Simulation summary

[r²SCAN] Y4CuAu3Si4 (No. 194), (11-22)-oriented surface: surface energy = 1.34 J/m2
[r2SCAN+rVV10, averaged at 300 K] TlHo3(AsO4)4 (No. 115): average effective mass of holes = 3.22 mₑ